Calculated properties

- ScGaAl2N4 (P3m1): DFT (PBEsol) lowest optical-branch frequency at the BZ center (negative for an imaginary mode) 112.3 cm⁻¹, one-third of the trace of the high-frequency dielectric tensor 5.585, orientationally averaged refractive index in the long-wavelength limit 2.363, signed birefringence (nε − nω) -0.014
- BeZn4Se3Te2 (Imm2): PET-OMat-S (machine-learned potential) lowest optical-branch frequency at the BZ center (negative for an imaginary mode) 45.29 cm⁻¹
- Pt5S3Se5Te2 (P3m1), at a pressure of 6 GPa: r2SCAN+D3(BJ) lowest optical-branch frequency at the BZ center (negative for an imaginary mode) 32.26 cm⁻¹
- Cd4HgSSe4 (R3m), +1.6% biaxial strain in the (0001) plane, other dimensions held: PET-MAD-S 1.6 (machine-learned potential) lowest optical-branch frequency at the BZ center (negative for an imaginary mode) 21.00 cm⁻¹
- AgZn2GaO4 (I-42m): DFT (r2SCAN) lowest optical-branch frequency at the BZ center (negative for an imaginary mode) 68.09 cm⁻¹
- LaAuTe (P4/nmm): DFT (r2SCAN) lowest optical-branch frequency at the BZ center (negative for an imaginary mode) 30.28 cm⁻¹
- Ga2B4As3Sb3 (P3m1): DFT (PBEsol) lowest optical-branch frequency at the BZ center (negative for an imaginary mode) 46.68 cm⁻¹, isotropic average of the lattice thermal conductivity tensor at 300 K 39.04 W/m·K, in-plane (⊥ c) lattice thermal conductivity at 300 K 48.52 W/m·K, Tr(κL)/3 at 300 K with zero isotopic mass variance 41.26 W/m·K
- Hf4PtZn (Cmmm): DFT (r2SCAN) lowest optical-branch frequency at the BZ center (negative for an imaginary mode) 53.12 cm⁻¹
- CsZnI3 (Cmc2_1), at a pressure of 3 GPa: DFT (PBEsol) lowest optical-branch frequency at the BZ center (negative for an imaginary mode) 22.26 cm⁻¹, one-third of the trace of the high-frequency dielectric tensor 4.725, orientationally averaged refractive index in the long-wavelength limit 2.174
- Na2TiCrS4 (P2/m), on the lattice of Na2TiCrSe4: DFT (r2SCAN) lowest optical-branch frequency at the BZ center (negative for an imaginary mode) 88.92 cm⁻¹
- Sn2Ge2S2TeSe (Pm): rVV10 lowest optical-branch frequency at the BZ center (negative for an imaginary mode) 21.44 cm⁻¹
- Heusler MnRu2Sb: HISS lowest optical-branch frequency at the BZ center (negative for an imaginary mode) 207.3 cm⁻¹
- Ga7Sb5As2 (R3m), at 2 GPa: PET-OMAD-S+D3(BJ) (machine-learned potential) lowest optical-branch frequency at the BZ center (negative for an imaginary mode) 24.36 cm⁻¹
- AsPO2F6 (P-1), at a pressure of 8 GPa: PET-OMAD-S+D3(BJ) (machine-learned potential) lowest optical-branch frequency at the BZ center (negative for an imaginary mode) 66.23 cm⁻¹
- Ta5Ni2 (I4/mmm), lattice parameters set to Ta5Pd2 values: DFT (r2SCAN) lowest optical-branch frequency at the BZ center (negative for an imaginary mode) 56.11 cm⁻¹
- FeAlGe (P4/nmm), +6.75% shear deformation between [110] and [001]: PET-OMat-S (machine-learned potential) lowest optical-branch frequency at the BZ center (negative for an imaginary mode) 150.2 cm⁻¹
- B5N3PAs (Imm2), +1.5% (100) biaxial strain: DFT (PBEsol) lowest optical-branch frequency at the BZ center (negative for an imaginary mode) 163.1 cm⁻¹, isotropic average of the lattice thermal conductivity tensor at 300 K 66.61 W/m·K, Tr(κL)/3 at 300 K with zero isotopic mass variance 69.44 W/m·K
- HfIrPdIn (F-43m): hybrid DFT (HSE06) lowest optical-branch frequency at the BZ center (negative for an imaginary mode) 90.72 cm⁻¹
- AlB4N5 (I-4), at a pressure of 6 GPa: DFT (PBEsol) lowest optical-branch frequency at the BZ center (negative for an imaginary mode) 454.7 cm⁻¹, isotropic average of the lattice thermal conductivity tensor at 300 K 208.0 W/m·K, in-plane (⊥ c) lattice thermal conductivity at 300 K 208.4 W/m·K, κph ∥ c at 300 K 207.3 W/m·K, Tr(κL)/3 at 300 K with zero isotopic mass variance 224.7 W/m·K
- Ta2NbAsN2 (Amm2): PET-OMAD-S (machine-learned potential) lowest optical-branch frequency at the BZ center (negative for an imaginary mode) 151.7 cm⁻¹
- Ca2BiBr (R-3m), +1% [0001] uniaxial strain: PET-OMat-S (machine-learned potential) lowest optical-branch frequency at the BZ center (negative for an imaginary mode) 18.66 cm⁻¹
- Zn2Ge (Fm-3m), on the lattice of Zn2Si: WC lowest optical-branch frequency at the BZ center (negative for an imaginary mode) 181.6 cm⁻¹
- YO2 (P-1): PET-OMAD-S (machine-learned potential) lowest optical-branch frequency at the BZ center (negative for an imaginary mode) 44.04 cm⁻¹
- SrCaMgPAs (Cmc2_1), at a pressure of 0.5 GPa: MACE-MPA-0 (machine-learned potential) lowest optical-branch frequency at the BZ center (negative for an imaginary mode) 75.93 cm⁻¹